r2SCAN ΔSCF on r2SCAN+rVV10 geometries predicts that a surface Hf atom (bonded to 6 O; 0.9 Å below the adsorbate-free surface's top heavy atom) beside reacted iPrOH (split into C3H7O (on Hf) and H (on O)) on clean (001)-oriented monoclinic HfO2 surface (surface coverage 0.95 nm⁻²) (remark: its lab check passed, but had no case like this; the surface is metastable, as it has a lower form; its calibration, in a metal, may not carry over; other products may be lower; less sure for a transition metal in a compound) has a Hf 4f7/2 core ionization energy (relative to the vacuum level of the surface with no adsorbate, calibrated using one experimental peak) of 22.20 eV. r2SCAN ΔSCF on r2SCAN+rVV10 geometries gives a Hf atom (in Cl3Hf; bonded to 3 Cl, and to 3 O of the surface) of reacted HfCl4 (split into Cl3Hf (on In and O) and Cl (on In)) on (111)-oriented bixbyite In2O3 with a bare surface (surface coverage 0.56 nm⁻²) (remark: its lab check passed, but had no case like this; its calibration, in a metal, may not carry over; other products may be lower; less sure for a transition metal in a compound) a Hf 4f7/2 core ionization energy (relative to the vacuum level of the surface with no adsorbate, calibrated using one experimental peak) of 22.17 eV.